Calculated properties

With r2SCAN+rVV10, we obtain for NH₄PH₂S₂ (space group No. 67) a calculated min. direct gap of 3.46 eV. Calculations on ZrTiInN (space group No. 164) with r2SCAN yield a modulus of elasticity in shear of 93.8 GPa, a tensile modulus of 231 GPa, a Poisson's ratio of 0.23, a density ρ of 6.97 g/cc, an incompressibility K of 143 GPa and an AU of 0.03. With r2SCAN, we obtain for Li10PbSi2O10 (space group C2/m) a ΔE_hull of 2 meV atom⁻¹, a crystal binding energy relative to isolated atoms of 4.81 eV atom⁻¹, a density ρ of 3.61 g/cc and a DFT+SOC formation energy of -2.354 eV atom⁻¹. With r2SCAN, we obtain for Ca₅Ga₂Sb (space group No. 140) a Bader volume averaged over Ca sites of 17.3 Å³, a Bader volume averaged over Ga sites of 43.5 Å³ and a Bader volume averaged over Sb sites of 60.8 Å³. With r2SCAN, we obtain for Yb2In (space group Pnma) a free-carrier plasma frequency of 1.68 eV, a root-mean-square Fermi velocity of 1.49 ×10⁵ m/s, a product of resistivity and mean free path of 28.6 ×10⁻¹⁶ Ω m², a minimum plasma energy ħω_p of 1.44 eV, an ωp,max of 1.85 eV and a resistivity scaling figure of merit ρλ for the best axis of 24.1 ×10⁻¹⁶ Ω m². Calculations on Cs4HClF2 (space group P2/m) with r2SCAN+rVV10 yield a minimum Cs–F interatomic distance of 2.97 Å, a minimum Cs–H interatomic distance of 3.24 Å and a minimum Cs–Cl interatomic distance of 3.33 Å. Calculations on Y₈IrZn₂ (space group No. 12) with r2SCAN yield an Y 4d PDOS at EF (states/eV/Y atom) of 0.60, an Ir 5d PDOS at EF (states/eV/Ir atom) of 0.20 and a Zn 3d PDOS at EF (states/eV/Zn atom) of 0.012. Calculations on V4GaAl (space group P4/mmm) with r2SCAN yield a formation energy of -0.24 eV atom⁻¹. Calculations on Na3Mn2CrTe6 (space group C2/m) with r2SCAN+rVV10 yield a volume per atom of 26.4 A^3/atom. With r2SCAN, we obtain for ordered In₄.₅Ga₀.₅Bi (space group No. 123) an ε2^inter(3 eV) of 8.5 and an ε2^inter(5 eV) of 1.6. With HSE06, we obtain for Cs2RhSe2 (space group Immm) a calculated min. direct gap of 1.15 eV. Calculations on La2ScPt4Si3 (space group P-4m2) with r2SCAN yield a La 5d PDOS at EF (states/eV/La atom) of 1.05, a La 4f PDOS at EF (states/eV/La atom) of 0.11, a Sc 3d PDOS at EF (states/eV/Sc atom) of 1.22, a Pt 5d PDOS at EF (states/eV/Pt atom) of 0.36 and a Si 3p PDOS at EF (states/eV/Si atom) of 0.48. With r2SCAN, we obtain for LaMgCuGe2 (space group I-4m2) a Bader volume averaged over La sites of 23.1 Å³, a Bader volume averaged over Mg sites of 6.1 Å³, a Bader volume averaged over Cu sites of 17.7 Å³ and a Bader volume averaged over Ge sites of 26.7 Å³. Calculations on LaCuGeF (space group P4/nmm) with r2SCAN yield a CIE 1976 lightness of 74, an a* value of -10, a b* (CIELAB color) of 4 and a CIELAB chroma of 11. With r2SCAN shifted to the HSE06 gap, we obtain for AgPS₂ (space group No. 15) a refractive index at 589 nm at 32° to the c axis of 2.66, an index of refraction along b at a wavelength of 589 nm of 2.81 and a refractive index for 589 nm light polarised at an angle of 32° to the a-axis of 2.91. With r2SCAN+rVV10 shifted to the HSE06 gap, we obtain for C₃₂H₂₈Ag₂F₂N₂O₄ (space group No. 2) an index of refraction at 30° to the b-axis for a wavelength of 589 nm of 1.59, a refractive index for 589 nm light polarised at an angle of 38° to the a-axis of 1.89 and a refractive index at 589 nm at 43° to the c axis of 1.98. With r2SCAN+rVV10, we obtain for AgSn₅Te₆ (space group No. 12) an elastic constant C44 of 29.7 GPa, an elastic constant C55 of 31.2 GPa, an elastic constant C66 of 21.7 GPa, an elastic constant C15 of -13.0 GPa, an elastic constant C25 of 11.6 GPa and an elastic constant C35 of -2.4 GPa. With r2SCAN+rVV10, we obtain for Cs₂PdI₂Cl₄ (space group No. 139) a linear pressure coefficient of Eg of -129 meV/GPa, a calculated dE_g/d ln V of 2.57 eV, a calculated hydrostatic deformation potential of the lowest direct gap (dE/d ln V) of 1.74 eV and an incompressibility K of 19.9 GPa. Calculations on Y3CoNi8 (space group R-3m) with r2SCAN yield a Bader volume averaged over Y sites of 14.3 Å³, a Bader volume averaged over Co sites of 14.9 Å³ and a Bader volume averaged over Ni sites of 14.0 Å³. Calculations on Zn₂InSbO₆ (space group No. 146) with r2SCAN yield an absolute value of the nuclear quadrupole coupling constant of antimony of 7.31 MHz and a highest ν_NQR(Sb) of 2.19 MHz. Calculations on SrCa₂ZnO₄ (space group No. 63) with r2SCAN yield a formation energy of -2.73 eV atom⁻¹. Calculations on Sc₃PTe₂ (space group No. 12) with r2SCAN yield a Sc 3d PDOS at EF (states/eV/Sc atom) of 1.03, a P 3p PDOS at EF (states/eV/P atom) of 0.031, a Te 5s PDOS at EF (states/eV/Te atom) of 0.004 and a Te 5p PDOS at EF (states/eV/Te atom) of 0.067. With r2SCAN shifted to the HSE06 gap, we obtain for IrCdTlH₆ (space group No. 149) a long-wavelength refractive index of 2.33, an ε∞ of 5.41, a real part of the complex refractive index at 589 nm of 2.45, a double refraction at long wavelengths of 0.034, a birefringence at 589 nm of 0.043 and a photon energy at which the direct absorption coefficient reaches 1 μm⁻¹ of 3.64 eV. With r2SCAN+rVV10, we obtain for Pb₃Bi₂Te₆ (space group No. 166) a formation energy of -0.39 eV atom⁻¹. With HSE06, we obtain for LiNiPaS₃ (space group No. 11) a calculated min. direct gap of 0.77 eV, a calculated band-gap energy (incl. SOC) of 0.59 eV and a calculated spin-orbit-corrected direct band-gap energy of 0.72 eV. Calculations on Ti₆C₅O (space group No. 12) with r2SCAN yield an ε2^inter(3 eV) of 15 and an ε2^inter(5 eV) of 11. Calculations on CuGa2O4 (space group I41/amd) with r2SCAN+U yield an absolute value of the nuclear quadrupole coupling constant of gallium of 9.58 MHz, a highest ν_NQR(Ga) of 5.17 MHz, a principal component of the electric field gradient at the oxygen site of 2.28 ×10²¹ V/m², an asymmetry parameter of the electric field gradient at O of 0.71, an absolute value of the nuclear quadrupole coupling constant of oxygen of 1.41 MHz and a highest ν_NQR(O) of 0.392 MHz. Calculations on TiVMoRh (space group F-43m) with r2SCAN yield a ratio of absorption cross-section to particle volume for a small sphere suspended in water at wavelengths of 400 to 700 nm of 7.6 μm²/μm³ and a ratio of absorption cross-section to particle volume for a small sphere suspended in water at wavelengths of 700 to 1350 nm of 2.1 μm²/μm³. With r2SCAN shifted to the HSE06 gap, we obtain for Na₂B₂S₇ (space group No. 15) a long-wavelength refractive index of 2.15, an ε∞ of 4.63, a real part of the complex refractive index at 589 nm of 2.23, a double refraction at long wavelengths of 0.299, a birefringence at 589 nm of 0.351 and a constringence of 20. Calculations on Hf₃Zr₂Pt₂ (space group No. 12) with r2SCAN yield a ρλ along the worst axis of 28.7 ×10⁻¹⁶ Ω m². Calculations on K₃CeP₂S₈ (space group No. 14) with r2SCAN+rVV10 yield a μ_0M_s of 0.032 T. Calculations on ScAg₂Al (space group No. 225) with r2SCAN yield a modulus of elasticity in shear of 32.7 GPa, a tensile modulus of 88.9 GPa, a Poisson's ratio of 0.36, a density ρ of 6.77 g/cc, an incompressibility K of 105 GPa and an AU of 3.8.